DFT results

the surface reaction SiBr$_{2}$I(a) → SiBr$_{2}$(a) + I(a) on the Si termination of hexagonal MoSi$_{2}$(10$\bar{1}$1) was studied in rev-vdW-DF2 (remark: the surface itself rearranges), where its transition-state Si–I bond length for the bond being broken equals 3.04 Å, its TS imaginary mode frequency with a frozen slab (absolute value) equals 109 cm⁻¹, its net Bader charge of the adsorbate at the transition state equals -0.42 e and its zero-point vibrational energy correction to the forward reaction barrier equals -0.01 eV.
dissociation of adsorbed SiHI into SiH* and I* on Si-terminated C54 TiSi$_{2}$(111) was studied in rev-vdW-DF2, where its transition-state Si–I bond length for the bond being broken equals 3.38 Å, its TS imaginary mode frequency with a frozen slab (absolute value) equals 49 cm⁻¹, its net Bader charge of the adsorbate at the transition state equals -0.49 e and its zero-point vibrational energy correction to the forward reaction barrier equals -0.03 eV.
Within rev-vdW-DF2, the elementary step SiFI* + * → SiF* + I* on Mo$_{3}$Si(110) with Si termination is found to have a transition-state Si–I bond length for the bond being broken of 2.97 Å, a TS imaginary mode frequency with a frozen slab (absolute value) of 120 cm⁻¹, a net Bader charge of the adsorbate at the transition state of -0.37 e and a zero-point vibrational energy correction to the forward reaction barrier of -0.01 eV.
Within rev-vdW-DF2, the surface reaction SiH$_{2}$I$_{2}$(ads) → SiH$_{2}$I(ads) + I(ads) on Ni/Si-terminated NiSi(111) with 2.6 Si adatoms per nm² (slab cell with a surface area of 1.16 nm²) is found to have a transition-state Si–I bond length for the bond being broken of 2.59 Å, a TS imaginary mode frequency with a frozen slab (absolute value) of 89 cm⁻¹, a net Bader charge of the adsorbate at the transition state of -0.04 e and a zero-point vibrational energy correction to the forward reaction barrier of -0.01 eV.